Task: estimate the PW91 result for Cl$_3$PSc$_2$ (P4/mmm, tetragonal).
Answer: calculated band gap 0.00 eV